{"compound": "Au5Ag2In6Sb2", "space_group": "P1", "system": "neutral In-on-Sb antisite (4-fold site), 30-atom cell", "method": "r2SCAN", "DOS within ~0.4 eV of EF [states/eV per atom]": 0.312}